Computed values

WC gives Cd3SeTe2 [Imm2] a computed bandgap energy of 0.60 eV.
PBEsol gives a (001) film of metallic lead (about 7 Å thick, with Bi for the outermost Pb) a mean distance to the closest neighbouring atom of 3.432 Å, an out-of-plane distance between the outermost atoms of 4.773 Å and a shortest interatomic distance between a substituted site and the remainder of the film of 3.432 Å.
r²SCAN+D3(BJ) predicts that Al5Ga3S2Se3Te3 [Pm] has a me* of 0.50 m₀.
PBE predicts that fcc cobalt(1 1 0) surface (4.9 Å film) has an E_vac − EF of 3.38 eV. As measured, Co (fcc, Fm-3m) has a work function of 5 eV.
LDA gives a sheet of PdPtS2Se2 [Pc] (2 layers) an electron affinity χ of 4.74 eV.
PET-OMat-S (machine-learned potential) gives scheelite-type lead(II) molybdate(0 0 1) surface (9.0 Å film) a surface energy per unit area of 0.22 J/m².
PET-OMat-S (machine-learned potential) gives SiGe7 [P-43m] an average volume per atom of 23.4 Å^3/atom.
PBE gives the neutral Au_{Hf} defect (next to 2 Ag, 9 Al, 1 Au and 4 Hf) in AgAl6AuHf4 [C2/m] (36-atom cell) a density of states within about 0.4 eV of the Fermi energy of 0.547 states/eV per atom.
HSE06 predicts that the neutral V_{Si} defect in GeMg4Si [R-3m] (under +1.6% of biaxial strain in the (0001) plane ({111} on the underlying cubic axes), 24-atom cell) (remark: doubtful) has a total spin magnetic moment of the cell of 0.250 μ_B and a maximum site-projected spin moment of 0.004 μ_B.
PBE predicts that a sheet of SiTe2 has an E_vac − EF of 4.83 eV.
PBEsol0 predicts that chalcopyrite lithium indium telluride has a computed largest Eg near the Fermi energy of 2.896 eV and a computed HOMO-LUMO energy gap ΔEHL of 2.896 eV. When LiInTe2 (I-42d) is measured, the band gap is 1.5 eV (tetragonal, direct).
PBE predicts that B2NP(11-20) surface [P3m1] (7.2 Å film) has an electron affinity χ of 3.91 eV.
HSE06@PBE predicts that CdS2Zn(11-20) surface [R3m] (7.9 Å film) has a computed bandgap energy of 3.04 eV.
HSE06 predicts that a sheet of C4GeSn3 has an ionisation energy of 5.00 eV.
PBEsol predicts that MoNW(1 1 0) surface [I41md] (6.0 Å film) has a mean distance to the closest neighbouring atom of 1.995 Å, a separation of the film's two opposite outermost atomic planes of 4.872 Å and a shortest interatomic distance of 1.913 Å.
PBE gives hafnium germanate [P2/c] a static εr of 14.6.
PET-OMat-S (machine-learned potential) predicts that the neutral La_{i} defect in rocksalt lanthanum monoselenide [Fm-3m] (32-atom cell, Se-rich) has an E_f of 8.99 eV.
r2SCAN predicts that CoNiGeSi [Pmc21] has a cell parameter a of 3.259 Å, a unit cell dimension b of 5.843 Å, a cell length c of 5.197 Å, a ρ of 7.328 g/cm3, a mean distance to the closest neighbouring atom of 2.285 Å and a shortest interatomic distance of 2.273 Å.
PBE+D3(BJ) predicts that SbScSe2Te [R3m] has a harmonic mean of the directional hole effective masses of 0.564 m₀.
PBEsol gives barium zinc oxysulfide(1 0 0) surface [Cmcm] (5.9 Å film) a computed min. direct gap of 2.009 eV.
SevenNet-0 (machine-learned potential) gives cubic cadmium selenide(1 1 0) surface [F-43m] (4.3 Å film) a surface energy per unit area of 0.22 J/m².
PBEsol predicts that N2TaV(11-20) surface [P-6m2] (4.3 Å film) has a net spin moment of 0.26 μB per atom.
r2SCAN gives the Br_{S} defect (4-fold site) in lanthanum molybdenum sulfide [R-3] (1 in 16) a substitution energy E_sub of 0.55 eV.
LDA predicts that CN2Ti3(1 0 0) surface [C2/m] (13.5 Å film) has a computed bandgap energy of 0.00 eV.
LDA predicts that a sheet of SSe3W2 [Cm] (2 layers) (remark: doubtful) has an ionisation energy of 5.52 eV.
HSE06@PBE gives Al2GaP3(1 0 0) surface [I-4m2] (5.8 Å film) a computed min. direct gap of 1.357 eV.
PET-OMat-S (machine-learned potential) gives Mo3W(0001) surface [R-3m] (3.7 Å film) a surface energy per unit area of 2.99 J/m².
PBE predicts that Pd4Pt2Si3 [Amm2] has a cell parameter a of 3.621 Å, a unit cell dimension b of 11.25 Å, a cell length c of 6.455 Å, a ρ of 11.36 g/cm3, a mean distance to the closest neighbouring atom of 2.463 Å and an avg. distance from Pd to its 4 NNs of 2.601 Å.
optB88-vdW gives the In_{Sn} defect in PtSnTe4 [P2/m] (1 in 4) a density of states within about 0.4 eV of the Fermi energy of 0.373 states/eV per atom.
PBEsol gives the (10-10) surface of RuCu [R-3m] (4.5 Å film) a density of states within about 0.2 eV of the Fermi energy of 1.585 states/eV per atom.
PBE predicts that tantalum(V) oxide(0 1 0) surface [Pmmn] (19.7 Å film) has an ionisation energy of 5.61 eV.
PBEsol predicts that the neutral V_{Se} defect in Hf2S3Se [P3m1] (24-atom cell, from the pure elements) (remark: doubtful: it includes the strain energy of another functional's geometry) has an E_f of 3.59 eV.